* amorphous InGaZnO4 with a low mass density of 5.24 g cm⁻³, O atom (bonded to 1 In, 1 Ga and 1 Zn; 2.98 Å from the defect) at an O vacancy holding one H (charge -1; as H on metal; the missing O was bonded to 2 In, 1 Ga and 1 Zn; nearest metals Zn at 1.8 Å, Ga at 1.9 Å, In at 2.0 Å, In at 2.6 Å and In at 3.8 Å): DFT-r2SCAN (remark: not checked against measurements; a learned potential made the glass; it may ionize in a larger cell; metals trap two of the electrons, and in HSE06 such forms are almost never as stable as charge +1; without the cell's charged background, about 0.2 eV higher per unit of positive charge; with the core hole its sign may differ) initial-state O 1s core-level shift (CLS) from the mean O binding energy in the defect-free film -0.19 eV, O 1s binding energy shift in the initial-state approximation, relative to the same atom without the defect -0.45 eV